Calculations on Ca2WN3 (P-1) with r2SCAN yield a phonon contribution to the Helmholtz free energy (T = 50 K) of 62 meV per atom, a phonon contribution to the Helmholtz free energy (T = 100 K) of 60 meV per atom, a phonon contribution to the Helmholtz free energy (T = 200 K) of 48 meV per atom, a phonon contribution to the Helmholtz free energy (T = 298 K) of 29 meV per atom, a phonon contribution to the Helmholtz free energy (T = 600 K) of -68 meV per atom and a phonon contribution to the Helmholtz free energy (T = 1000 K) of -252 meV per atom.